Formula, Space group, System, Theory, Remark, Substitution energy [eV]
CaMnC2O6, #148, "iron at the manganese position, substitution level 1/4", BEEF-vdW, doubtful: it includes the strain energy of another functional's geometry, 1.61
La2YSnN, P2/m, "Zr substituting for Y, 1 in 6", mBEEF, doubtful: it includes the strain energy of another functional's geometry, 0.73
Y2AsSb, #166, "lead at the yttrium position, substitution level 1/14", PBEsol, -, 3.65
Ru2Al3, I4/mmm, "Ta substituting for Ru, 1 in 10", r2SCAN, -, 1.91
KTlCl2, R3m, "Ba substituting for K, 1 in 7", PBEsol, -, -0.65
rhombohedral barium bismuthate, #148, "iridium at the bismuth position (site 2 of 2), substitution level 1/8", r2SCAN, -, 1.01
CdHg4Se2Te3, F222, "Bi substituting for Te (next to 4 Hg), 1 in 9", r2SCAN+D4, doubtful: it includes the strain energy of another functional's geometry, 1.39
Ca4MgAg3, #123, "gold at the silver position (site 2 of 3), substitution level 1/12", MACE-MPA-0 (machine-learned potential), -, -0.88